Relaxed structures from a DFT study of an O vacancy holding one H in amorphous In-Si-Zn oxide (In:Si:Zn = 3:1:2)

They can include metastable forms and reference structures, such as a clean host or a free molecule. Learned potentials proposed many of the starting structures, and made any amorphous part.

A periodic cell (HIn30O84Si10Zn20, charge -1), relaxed in HSE06:
145
Lattice="12.1842 0 0 0 12.1842 0 0 0 12.1842" pbc="T T T"
O 4.442 10.557 0.027
Si 9.65 2.273 0.156
O 9.23 3.84 0.265
In 11.153 10.534 0.366
O 1.405 7.441 0.529
Si 2.944 10.937 0.577
O 2.987 0.377 0.71
In 7.66 5.342 0.713
O 9.081 10.852 0.68
O 5.895 6.63 0.825
O 3.819 2.912 0.948
In 1.891 3.728 0.868
Zn 4.761 4.672 0.891
O 9.412 8.02 0.979
O 0.171 0.065 1.097
O 0.185 4.781 1.148
In 11.499 7.464 1.06
In 6.003 11.444 1.224
O 3.729 8.006 1.272
O 6.398 1.608 1.382
O 3.03 5.485 1.449
O 9.551 1.614 1.618
Si 2.482 6.998 1.664
O 6.107 9.112 1.743
Si 5.257 7.735 1.831
In 8.185 9.283 1.957
O 11.795 9.364 2.017
O 2.492 10.393 2.061
Zn 11.596 1.498 2.319
Zn 9.179 12.071 2.331
O 6.117 4.149 2.351
O 8.571 5.362 2.514
In 3.393 1.339 2.613
O 1.699 2.609 2.673
Si 6.208 2.556 2.699
O 7.503 11.229 2.781
Zn 9.21 3.586 2.923
In 0.646 10.975 2.926
O 4.763 11.733 2.936
Zn 11.971 4.801 3.037
O 11.257 6.641 2.976
O 11.037 3.103 3.189
O 1.916 7.252 3.159
O 5.016 7.114 3.327
O 10.959 11.943 3.293
O 4.987 2.168 3.643
O 7.623 2.453 3.634
Zn 3.55 10.462 3.731
O 8.226 8.325 3.785
In 9.351 6.596 3.981
O 2.178 0.084 4.1
Zn 2.171 3.798 4.154
In 5.904 5.276 4.219
In 12.17 7.988 4.268
Zn 6.203 11.704 4.255
O 3.593 5.004 4.839
O 0.487 4.496 4.887
O 9.401 4.643 4.88
In 3.3 7.136 4.859
O 0.3 10.017 4.871
O 9.596 1.467 5.086
Si 8.043 1.803 5.12
Zn 11.341 2.941 5.12
O 3.399 9.237 5.124
O 0.184 1.292 5.422
In 10.815 11.822 5.359
O 6.991 0.701 5.519
Si 1.79 0.948 5.472
O 2.671 2.322 5.466
O 10.487 7.542 5.464
In 7.763 9.248 5.554
O 1.349 7.394 5.814
H 6.315 7.797 5.79
O 6.018 10.479 5.823
O 9.115 10.759 5.876
O 7.866 2.989 6.282
Si 8.977 4.216 6.35
Zn 0.858 5.593 6.45
In 3.691 3.735 6.665
In 1.227 9.324 6.689
O 1.908 0.121 6.846
In 4.599 9.373 6.945
O 10.314 3.502 7.003
In 6.332 6.315 6.974
O 4.262 7.283 7.022
O 8.364 5.378 7.247
Zn 10.075 7.957 7.328
O 8.117 8.311 7.338
Zn 6.397 11.85 7.333
O 5.379 4.423 7.519
O 11.073 11.904 7.467
O 2.338 5.028 7.643
Zn 9.141 11.571 7.641
O 5.424 1.351 7.768
Zn 0.258 1.014 7.855
O 11.722 5.496 7.857
O 11.769 8.988 7.929
O 2.791 9.778 7.893
Zn 7.253 2.224 8.12
Si 11.213 4.024 8.311
O 3.146 2.398 8.406
O 0.173 2.874 8.439
O 7.843 0.43 8.527
O 5.789 10.265 8.544
Zn 2.431 11.481 8.623
In 3.334 6.647 8.81
Si 4.357 1.47 8.944
Zn 7.521 9.271 8.861
O 6.447 6.343 9.092
O 9.875 7.149 9.151
O 9.209 10.374 9.257
In 11.369 10.519 9.305
In 8.497 5.42 9.383
O 7.378 3.485 9.53
In 1.948 3.808 9.459
O 1.628 7.634 9.518
O 0.801 12.056 9.465
O 3.886 0.065 9.608
O 10.22 4.161 9.58
In 11.93 6.86 9.619
In 5.539 4.478 9.688
O 3.611 4.99 10.116
O 4.947 2.231 10.294
O 4.295 7.897 10.315
Zn 5.274 10.882 10.344
O 0.596 5.01 10.36
Zn 6.165 7.487 10.808
O 7.401 9.023 10.782
In 8.582 11.639 10.79
O 10.796 11.87 10.923
In 9.302 8.06 11.042
O 11.244 9.124 11.004
O 1.761 2.458 11.222
O 8.02 6.343 11.177
In 2.531 8.44 11.192
In 0.374 0.849 11.278
O 8.68 1.531 11.29
O 6.57 12.026 11.417
In 6.734 2.182 11.465
O 10.905 6.535 11.523
Zn 3.557 1.735 11.619
In 11.209 4.501 11.588
O 1.912 10.35 11.662
O 6.191 4.179 11.811
O 11.206 2.37 11.875

A periodic cell (In30O85Si10Zn20), relaxed in r2SCAN:
145
Lattice="12.1842 0 0 0 12.1842 0 0 0 12.1842" pbc="T T T"
O 4.44 10.56 0.028
Si 9.662 2.266 0.199
O 9.229 3.836 0.175
In 11.241 10.449 0.31
O 1.374 7.452 0.523
Si 2.949 10.947 0.598
O 3.012 0.39 0.737
O 9.166 10.855 0.659
Zn 4.737 4.688 0.776
In 7.695 5.331 0.758
In 1.843 3.796 0.894
O 5.911 6.626 0.912
O 3.792 2.956 0.981
O 9.43 8.008 0.987
O 0.202 0.026 1.087
In 11.478 7.327 1.22
O 3.717 8.024 1.202
In 6.008 11.466 1.248
O 0.141 4.917 1.294
O 6.365 1.616 1.429
O 3.055 5.509 1.45
O 9.458 1.708 1.698
Si 2.463 7.021 1.651
O 6.103 9.167 1.72
Si 5.239 7.803 1.812
In 8.218 9.317 1.933
O 11.762 9.321 2.053
O 2.537 10.392 2.094
Zn 11.798 1.532 2.337
O 6.137 4.162 2.336
Zn 9.281 12.084 2.308
O 8.685 5.217 2.509
In 3.414 1.367 2.625
O 1.656 2.584 2.675
Si 6.213 2.564 2.745
O 7.574 11.264 2.766
Zn 9.281 3.44 2.916
In 0.651 10.936 2.908
O 4.807 11.785 3.001
O 1.9 7.256 3.145
O 11.131 3.07 3.241
Zn 11.892 4.865 3.201
O 11.085 6.656 3.203
O 4.922 7.239 3.339
O 11.021 12.013 3.304
O 4.947 2.308 3.69
O 7.594 2.463 3.709
O 8.138 8.319 3.726
Zn 3.554 10.556 3.802
In 5.528 5.301 3.942
O 2.175 0.092 4.094
In 8.99 6.448 4.145
Zn 2.125 3.74 4.191
Zn 6.31 11.606 4.271
In 11.868 8.088 4.434
O 3.626 5.012 4.817
In 3.175 7.227 4.861
O 0.228 10.082 4.897
O 0.533 4.493 4.989
O 9.575 4.56 4.99
O 9.606 1.458 5.115
O 7.031 5.93 5.113
Si 8.047 1.788 5.172
Zn 11.337 2.934 5.184
O 3.302 9.342 5.214
In 10.877 11.85 5.383
Si 1.831 0.899 5.511
O 2.703 2.289 5.5
O 7 0.666 5.57
O 0.234 1.307 5.557
O 10.074 7.746 5.591
In 8.002 9.188 5.556
O 1.225 7.443 5.814
O 6.137 10.363 5.769
O 9.181 10.78 5.938
O 7.89 2.971 6.345
Si 9.04 4.168 6.441
Zn 0.9 5.623 6.525
In 1.4 9.472 6.62
In 3.718 3.683 6.711
O 1.988 12.134 6.809
O 4.403 7.257 6.876
In 4.745 9.362 6.99
O 10.364 3.42 7.11
In 6.444 6.263 7.09
O 7.327 8.212 7.237
Zn 6.449 11.849 7.332
O 8.491 5.319 7.394
Zn 10.34 7.819 7.442
O 5.441 4.372 7.5
O 11.089 11.958 7.515
O 2.416 5.072 7.656
Zn 9.165 11.624 7.673
O 5.444 1.339 7.804
O 11.897 9.028 7.843
Zn 0.297 1.048 7.889
O 11.761 5.516 7.942
O 2.921 9.687 7.99
Zn 7.271 2.205 8.156
O 3.154 2.393 8.435
Si 11.263 4.02 8.371
O 0.263 2.905 8.505
O 7.878 0.424 8.618
O 5.824 10.372 8.573
Zn 2.491 11.396 8.678
In 3.437 6.695 8.785
Zn 7.483 9.248 8.854
Si 4.366 1.455 8.98
O 6.453 6.266 9.2
O 9.884 7.176 9.159
O 9.209 10.272 9.175
In 11.415 10.515 9.237
O 0.873 12.078 9.444
In 1.994 3.847 9.523
In 8.54 5.345 9.511
O 1.702 7.619 9.536
O 7.417 3.423 9.595
O 3.885 0.068 9.67
O 10.302 4.146 9.668
In 5.554 4.414 9.717
In 12 6.896 9.79
O 3.656 5.033 10.154
O 4.954 2.24 10.325
O 4.378 7.958 10.287
Zn 5.284 10.896 10.378
O 0.691 5.039 10.541
Zn 6.213 7.48 10.826
O 7.417 9.057 10.791
In 8.6 11.592 10.752
O 11.321 9.067 10.895
O 10.835 11.819 10.87
In 9.328 8.092 11.059
O 8.032 6.38 11.231
In 2.592 8.459 11.209
In 0.402 0.834 11.277
O 8.748 1.471 11.325
O 1.767 2.478 11.266
O 6.589 12.04 11.439
In 6.785 2.145 11.481
O 10.876 6.525 11.581
Zn 3.565 1.761 11.657
In 11.229 4.489 11.671
O 1.89 10.361 11.699
O 6.227 4.165 11.838
O 11.258 2.343 12.026

A periodic cell (HIn30O84Si10Zn20, charge +1), relaxed in r2SCAN:
145
Lattice="12.1842 0 0 0 12.1842 0 0 0 12.1842" pbc="T T T"
O 4.288 10.536 0.017
Si 9.568 2.36 0.185
In 11.185 10.546 0.338
O 9.309 3.973 0.373
O 1.377 7.428 0.498
Si 2.807 10.945 0.599
O 2.845 0.384 0.729
In 7.874 5.635 0.656
O 9.08 10.764 0.676
In 1.973 3.737 0.87
O 9.172 7.702 0.896
O 3.931 2.83 0.951
O 5.916 6.512 1.006
In 11.444 7.403 0.984
O 0.082 0.093 1.115
Zn 4.874 4.637 1.085
O 0.239 4.827 1.164
O 3.721 7.98 1.24
In 5.938 11.233 1.285
O 3.067 5.472 1.469
O 9.416 1.65 1.636
Si 2.46 6.976 1.632
O 6.137 9.073 1.597
O 6.388 1.542 1.703
Si 5.24 7.737 1.821
In 8.232 9.219 1.936
O 11.646 9.297 2.026
O 2.376 10.351 2.074
Zn 11.453 1.489 2.315
Zn 9.068 12.065 2.321
In 3.41 1.32 2.635
O 1.758 2.652 2.679
O 8.216 5.356 2.699
O 5.832 4.036 2.753
O 11.179 6.606 2.945
In 0.552 10.988 2.921
O 7.481 11.134 2.89
O 4.665 11.633 2.891
Si 6.172 2.478 3.022
Zn 9.142 3.607 2.955
Zn 11.992 4.786 3.042
O 1.894 7.253 3.132
O 10.986 3.119 3.181
O 10.851 11.946 3.297
O 5.024 7.275 3.387
O 8.102 8.245 3.771
Zn 3.422 10.474 3.774
O 7.639 2.469 3.851
O 5.057 1.799 3.957
In 9.348 6.582 4.035
O 2.167 0.072 4.096
Zn 2.183 3.859 4.121
In 6.241 5.602 4.102
In 0.004 8.002 4.188
Zn 6.019 11.954 4.28
O 0.477 4.502 4.909
O 9.394 4.627 4.905
O 3.56 5.026 4.861
In 3.292 7.147 4.859
O 0.252 10.057 4.862
Zn 11.37 2.924 5.117
O 9.683 1.476 5.233
O 3.245 9.302 5.202
Si 8.129 1.789 5.299
O 0.187 1.266 5.426
O 2.642 2.327 5.448
O 10.475 7.631 5.431
In 7.716 9.464 5.365
In 10.868 11.795 5.392
Si 1.797 0.937 5.471
O 7.146 0.601 5.665
O 5.925 10.533 5.7
O 1.317 7.414 5.786
O 9.248 10.612 6.013
O 7.923 2.993 6.444
Si 9.033 4.238 6.407
Zn 0.956 5.617 6.455
In 3.632 3.75 6.613
In 1.371 9.394 6.618
O 4.381 7.347 6.84
O 1.94 0.109 6.853
In 6.384 6.385 6.903
O 10.394 3.547 7.024
H 6.193 3.658 6.981
In 4.632 9.457 6.962
O 7.337 8.307 7.072
O 8.435 5.467 7.242
O 5.519 4.296 7.262
Zn 10.368 7.949 7.262
Zn 6.437 11.921 7.364
O 11.11 11.921 7.523
O 2.471 5.129 7.683
Zn 9.2 11.517 7.699
Zn 0.301 1.044 7.872
O 5.647 1.439 7.93
O 11.798 5.553 7.866
O 11.925 8.996 7.941
O 2.853 9.827 7.979
Si 11.341 4.049 8.298
O 3.296 2.483 8.413
O 0.325 2.923 8.392
O 5.803 10.433 8.532
Zn 7.538 2.142 8.559
O 7.992 0.348 8.742
Zn 7.485 9.318 8.719
Zn 2.505 11.555 8.661
In 3.596 6.725 8.833
Si 4.489 1.565 9.022
O 5.92 6.394 8.986
O 9.884 7.266 9.006
O 9.245 10.213 9.234
In 8.725 5.444 9.339
In 11.436 10.532 9.291
O 7.467 3.76 9.411
In 2.07 3.888 9.49
O 1.76 7.607 9.501
O 0.846 12.107 9.492
O 10.351 4.128 9.584
In 12.027 6.913 9.619
O 3.92 0.19 9.705
In 5.669 4.537 10.025
O 3.705 5.046 10.213
O 4.334 8.219 10.297
O 5.045 2.331 10.391
O 0.677 5.061 10.383
Zn 5.209 10.808 10.387
Zn 6.14 7.625 10.595
O 7.358 9.139 10.68
In 8.541 11.649 10.761
O 7.847 6.438 10.93
In 9.267 8.173 10.912
O 10.749 11.863 10.881
O 11.254 9.069 11.024
O 1.767 2.501 11.23
In 2.51 8.514 11.187
In 0.354 0.884 11.293
O 8.549 1.647 11.327
O 10.806 6.495 11.406
Zn 3.516 1.653 11.6
In 11.313 4.473 11.592
O 6.519 11.991 11.556
O 1.722 10.379 11.707
In 6.568 2.047 11.886
O 11.134 2.358 11.894
O 6.376 4.145 12.04

A periodic cell (HIn30O84Si10Zn20, charge +1), relaxed in HSE06:
145
Lattice="12.1842 0 0 0 12.1842 0 0 0 12.1842" pbc="T T T"
O 4.311 10.54 0.026
Si 9.565 2.363 0.179
In 11.142 10.568 0.314
O 9.308 3.971 0.393
O 1.382 7.422 0.52
Si 2.823 10.933 0.599
O 2.858 0.369 0.736
In 7.864 5.62 0.66
O 9.058 10.766 0.668
In 1.986 3.713 0.889
O 9.182 7.718 0.898
O 3.933 2.822 0.952
O 5.92 6.508 1.007
In 11.444 7.446 0.995
O 0.068 0.088 1.091
Zn 4.873 4.63 1.102
O 0.255 4.777 1.162
O 3.727 7.969 1.265
In 5.938 11.216 1.288
O 3.063 5.465 1.469
O 9.434 1.634 1.617
Si 2.466 6.967 1.648
O 6.143 9.058 1.608
O 6.4 1.564 1.7
Si 5.246 7.723 1.831
In 8.228 9.216 1.93
O 11.633 9.332 1.971
O 2.37 10.354 2.071
Zn 11.431 1.481 2.319
Zn 9.063 12.057 2.303
In 3.418 1.302 2.635
O 1.792 2.643 2.69
O 8.226 5.385 2.699
O 5.843 4.049 2.769
O 11.196 6.628 2.942
In 0.536 10.965 2.895
O 7.471 11.133 2.867
O 4.671 11.628 2.89
Si 6.17 2.488 3.018
Zn 9.137 3.625 2.97
Zn 11.987 4.787 3.031
O 1.907 7.24 3.148
O 10.975 3.125 3.181
O 10.859 11.937 3.297
O 5.043 7.259 3.393
O 7.638 2.479 3.846
O 8.153 8.281 3.78
Zn 3.406 10.48 3.775
O 5.052 1.804 3.936
In 9.365 6.602 4.031
O 2.178 0.07 4.108
Zn 2.188 3.85 4.139
In 6.27 5.609 4.111
In 0.031 7.966 4.222
Zn 6.035 11.941 4.273
O 0.28 10.021 4.826
O 0.478 4.51 4.898
O 9.386 4.653 4.91
O 3.542 5.036 4.893
In 3.311 7.143 4.873
Zn 11.374 2.935 5.113
O 9.673 1.485 5.23
O 3.274 9.284 5.199
Si 8.124 1.802 5.293
O 0.188 1.268 5.396
O 10.502 7.603 5.44
In 7.726 9.459 5.385
In 10.861 11.812 5.381
Si 1.794 0.943 5.468
O 2.642 2.33 5.468
O 7.134 0.625 5.659
O 5.942 10.531 5.719
O 1.343 7.41 5.803
O 9.23 10.651 5.987
O 7.924 3.007 6.436
Si 9.031 4.252 6.407
Zn 0.966 5.606 6.459
In 3.629 3.753 6.626
In 1.38 9.393 6.605
O 1.918 0.134 6.859
H 6.194 3.673 6.935
In 6.379 6.39 6.918
O 4.387 7.351 6.87
O 10.389 3.566 7.028
In 4.635 9.454 6.965
O 7.329 8.305 7.071
O 5.518 4.298 7.223
O 8.43 5.471 7.25
Zn 10.421 7.925 7.277
Zn 6.42 11.924 7.361
O 11.106 11.935 7.499
O 2.469 5.116 7.697
Zn 9.204 11.551 7.686
Zn 0.298 1.044 7.873
O 5.623 1.437 7.929
O 11.802 5.553 7.867
O 11.931 9.046 7.911
O 2.853 9.847 7.948
Si 11.335 4.057 8.309
O 3.294 2.491 8.427
O 0.308 2.924 8.398
Zn 7.505 2.156 8.523
O 5.792 10.429 8.54
O 7.974 0.364 8.728
Zn 7.486 9.327 8.719
Zn 2.482 11.558 8.662
In 3.583 6.704 8.843
Si 4.48 1.571 9.029
O 5.934 6.369 8.996
O 9.91 7.249 9.025
O 9.228 10.25 9.217
In 8.711 5.435 9.336
In 11.411 10.537 9.279
O 7.45 3.762 9.405
In 2.061 3.876 9.497
O 1.738 7.588 9.509
O 0.82 12.098 9.502
O 10.343 4.149 9.588
In 12.026 6.873 9.638
O 3.905 0.197 9.701
In 5.667 4.53 10.037
O 3.705 5.018 10.192
O 4.301 8.136 10.32
O 5.049 2.314 10.4
O 0.654 5.027 10.37
Zn 5.216 10.874 10.387
Zn 6.135 7.615 10.592
O 7.382 9.09 10.665
In 8.54 11.679 10.737
O 7.879 6.409 10.944
In 9.273 8.148 10.922
O 10.723 11.88 10.865
O 11.221 9.1 11.007
O 1.757 2.491 11.242
In 2.494 8.485 11.19
In 0.329 0.894 11.285
O 8.534 1.664 11.33
O 10.848 6.507 11.439
Zn 3.503 1.648 11.605
In 11.312 4.479 11.612
O 6.533 11.991 11.564
O 1.769 10.356 11.693
In 6.566 2.052 11.893
O 11.118 2.369 11.864
O 6.37 4.142 12.04

A periodic cell (HIn30O84Si10Zn20, charge +1), relaxed in r2SCAN:
145
Lattice="12.1842 0 0 0 12.1842 0 0 0 12.1842" pbc="T T T"
O 4.336 10.536 0.04
O 9.298 4.003 0.126
O 9.146 10.303 0.148
Si 9.56 2.393 0.239
In 11.278 10.479 0.201
O 1.332 7.467 0.489
In 7.887 5.623 0.648
Si 2.854 10.939 0.588
O 2.926 0.38 0.734
In 1.883 3.858 0.787
O 5.874 6.649 0.763
O 3.776 2.944 0.928
O 9.122 7.625 0.948
O 0.157 0.02 1.041
Zn 4.811 4.676 1.088
In 11.396 7.277 1.07
O 0.138 4.946 1.171
O 3.689 8.039 1.217
In 5.933 11.365 1.28
O 3.012 5.541 1.495
Si 2.421 7.056 1.632
O 6.146 9.147 1.597
O 6.147 1.566 1.707
O 9.13 1.839 1.704
Si 5.233 7.801 1.735
In 8.267 9.312 1.775
O 11.562 9.268 1.963
O 2.428 10.387 2.085
Zn 11.89 1.585 2.313
In 3.293 1.353 2.579
O 1.56 2.649 2.585
O 8.422 5.156 2.553
O 5.853 4.131 2.684
O 7.704 11.179 2.714
Zn 9.166 0.274 2.883
In 0.546 10.881 2.854
Si 5.949 2.539 3.01
Zn 9.087 3.398 3.022
Zn 11.875 4.773 3.035
O 4.809 11.657 3.02
O 11.056 6.595 3.076
O 1.83 7.364 3.114
O 11.006 3.038 3.243
O 5.104 7.313 3.304
O 11.061 12.055 3.297
H 6.912 7.944 3.613
O 7.875 8.168 3.652
Zn 3.447 10.578 3.786
O 4.67 2.139 3.88
O 7.319 2.425 3.954
In 9.126 6.363 4.046
O 2.133 0.151 4.092
Zn 2.182 3.876 4.057
In 12.011 7.983 4.281
Zn 6.302 11.395 4.258
In 5.798 5.374 4.367
O 3.555 5.129 4.703
O 9.301 1.085 4.795
In 3.23 7.24 4.795
O 0.187 10.023 4.84
O 9.302 4.42 4.909
O 0.521 4.61 4.86
Zn 11.536 3.035 5.129
O 3.18 9.363 5.176
Si 7.857 1.591 5.273
O 10.043 7.76 5.396
In 10.911 11.781 5.382
Si 1.771 1.001 5.481
O 0.139 1.302 5.496
O 2.501 2.457 5.496
O 6.138 9.915 5.47
In 8.065 9.095 5.567
O 6.831 0.442 5.707
O 1.236 7.426 5.773
O 9.232 10.672 5.974
Si 9.023 4.016 6.424
O 5.696 4.394 6.389
O 8.065 2.666 6.521
Zn 1.028 5.613 6.484
In 3.788 3.74 6.571
In 1.339 9.396 6.618
O 1.961 0.144 6.836
O 4.401 7.359 6.799
In 4.628 9.459 6.847
O 10.488 3.433 6.946
In 6.435 6.308 7.014
O 8.473 5.237 7.294
Zn 10.208 7.864 7.32
O 7.714 8.025 7.296
O 11.078 11.95 7.506
O 2.555 5.125 7.634
Zn 6.437 11.948 7.551
Zn 9.175 11.495 7.699
O 11.812 5.52 7.848
O 11.821 8.98 7.818
Zn 0.325 1.03 7.874
O 2.861 9.832 7.928
O 5.64 1.47 7.992
Si 11.368 4.008 8.251
O 3.392 2.61 8.426
O 0.379 2.918 8.386
O 5.801 10.359 8.421
Zn 7.471 2.202 8.487
O 8.012 0.381 8.742
Zn 2.554 11.552 8.655
In 3.606 6.738 8.791
Zn 7.454 9.235 8.752
O 5.793 6.299 9.023
Si 4.481 1.594 9.081
O 9.889 7.194 9.079
O 9.195 10.163 9.24
In 11.429 10.518 9.214
In 8.737 5.374 9.398
O 1.752 7.599 9.426
O 7.384 3.759 9.472
In 2.064 3.928 9.463
O 10.37 4.038 9.53
O 0.855 12.066 9.452
O 3.847 0.26 9.729
In 11.992 6.955 9.667
In 5.595 4.503 10.166
O 3.64 5.103 10.29
O 4.328 8.314 10.312
O 0.68 5.087 10.426
O 5.046 2.34 10.464
Zn 5.307 10.216 10.457
O 7.101 9.103 10.657
In 8.566 11.687 10.731
Zn 6.061 7.442 10.802
O 11.383 9.027 10.833
O 10.781 11.876 10.814
O 7.854 6.461 10.92
In 9.235 8.265 10.959
In 2.433 8.5 11.139
In 0.329 0.892 11.244
O 1.714 2.516 11.198
O 8.64 1.628 11.329
O 10.775 6.511 11.438
Zn 3.481 1.693 11.597
In 11.27 4.465 11.552
O 6.604 12.034 11.598
O 1.753 10.377 11.714
In 6.645 2.026 11.901
O 11.181 2.334 12.148
O 6.366 4.131 12.115

A periodic cell (HIn30O84Si10Zn20, charge +1), relaxed in HSE06:
145
Lattice="12.1842 0 0 0 12.1842 0 0 0 12.1842" pbc="T T T"
O 9.302 4.008 0.124
O 9.103 10.329 0.135
O 4.351 10.534 0.059
Si 9.558 2.399 0.222
In 11.211 10.51 0.172
O 1.335 7.448 0.511
In 7.882 5.609 0.644
Si 2.863 10.924 0.598
O 2.928 0.361 0.755
In 1.895 3.814 0.812
O 5.886 6.653 0.758
O 3.78 2.914 0.926
O 9.123 7.65 0.932
O 0.128 0.014 1.016
Zn 4.812 4.65 1.103
In 11.392 7.319 1.071
O 0.164 4.894 1.159
O 3.692 8.015 1.219
In 5.939 11.362 1.286
O 3.013 5.517 1.496
Si 2.429 7.03 1.645
O 6.146 9.14 1.594
O 6.169 1.581 1.713
O 9.167 1.84 1.693
Si 5.238 7.793 1.735
In 8.252 9.315 1.753
O 11.53 9.299 1.897
O 2.413 10.385 2.093
Zn 11.905 1.573 2.351
O 8.462 5.172 2.532
In 3.308 1.336 2.585
O 1.582 2.628 2.604
O 5.865 4.14 2.706
O 7.709 11.168 2.708
In 0.516 10.837 2.81
Zn 9.167 0.275 2.873
Si 5.959 2.547 3.013
Zn 9.102 3.404 3.013
Zn 11.881 4.779 3.02
O 4.818 11.647 3.018
O 11.073 6.616 3.062
O 1.847 7.342 3.124
O 11.017 3.046 3.252
O 5.112 7.314 3.298
O 11.077 12.044 3.299
H 6.937 7.937 3.613
O 7.89 8.181 3.658
Zn 3.424 10.598 3.797
O 4.678 2.139 3.866
O 7.331 2.428 3.951
In 9.131 6.371 4.037
O 2.178 0.159 4.122
Zn 2.205 3.876 4.074
In 12.01 7.944 4.33
Zn 6.304 11.402 4.264
In 5.81 5.379 4.393
O 3.573 5.15 4.718
O 9.3 1.071 4.785
O 0.538 4.624 4.847
In 3.245 7.245 4.792
O 0.2 9.99 4.807
O 9.303 4.444 4.908
Zn 11.556 3.051 5.135
O 3.2 9.348 5.176
Si 7.868 1.595 5.267
O 10.06 7.73 5.397
In 10.92 11.778 5.371
Si 1.788 1.019 5.488
O 0.157 1.305 5.468
O 2.518 2.474 5.514
O 6.144 9.945 5.511
In 8.053 9.102 5.571
O 6.841 0.456 5.708
O 1.253 7.426 5.782
O 9.249 10.656 5.958
Si 9.031 4.032 6.419
O 5.683 4.394 6.42
O 8.085 2.674 6.506
Zn 1.034 5.609 6.49
In 3.786 3.761 6.594
In 1.343 9.39 6.608
O 4.397 7.366 6.833
O 1.959 0.192 6.858
O 10.495 3.458 6.943
In 4.622 9.451 6.857
In 6.426 6.306 7.024
O 8.471 5.238 7.296
Zn 10.221 7.861 7.328
O 7.709 8.023 7.281
O 11.08 11.959 7.478
O 2.553 5.131 7.647
Zn 6.419 11.943 7.557
Zn 9.181 11.516 7.678
O 11.804 5.535 7.837
O 11.823 9.013 7.798
Zn 0.32 1.038 7.872
O 2.849 9.863 7.899
O 5.607 1.451 7.998
Si 11.368 4.028 8.258
O 3.401 2.646 8.442
O 0.37 2.93 8.385
O 5.784 10.347 8.429
Zn 7.44 2.211 8.454
O 7.998 0.39 8.72
Zn 7.453 9.241 8.741
Zn 2.529 11.563 8.667
In 3.601 6.731 8.807
O 5.791 6.288 9.035
Si 4.465 1.609 9.093
O 9.895 7.189 9.092
O 9.177 10.189 9.217
In 11.403 10.524 9.202
In 8.728 5.362 9.39
O 7.366 3.766 9.452
In 2.059 3.929 9.473
O 10.36 4.056 9.525
O 1.744 7.59 9.455
O 0.818 12.061 9.46
In 11.989 6.941 9.672
O 3.789 0.309 9.752
In 5.587 4.488 10.161
O 3.64 5.096 10.279
O 4.313 8.288 10.333
O 0.639 5.068 10.376
O 5.054 2.338 10.468
Zn 5.306 10.14 10.473
O 7.11 9.063 10.643
In 8.546 11.707 10.71
Zn 6.068 7.411 10.81
O 11.339 9.053 10.823
O 10.747 11.892 10.79
O 7.882 6.439 10.925
In 9.232 8.25 10.958
In 0.3 0.899 11.235
O 1.702 2.512 11.209
In 2.429 8.474 11.166
O 8.615 1.642 11.332
O 10.811 6.524 11.46
Zn 3.459 1.656 11.587
In 11.272 4.475 11.56
O 6.611 12.044 11.621
O 1.79 10.354 11.712
In 6.633 2.026 11.911
O 11.165 2.344 12.094
O 6.359 4.131 12.109
